First-principles data

| Formula | Symmetry | Method | Mixing energy relative to NaLuSe2 and NaLuS2 in the R-3m structure [meV per atom] |
|---|---|---|---|
| Lu4 Na4 S7 Se1 | R3m, #160 | hybrid DFT (HSE06) | 3.607 |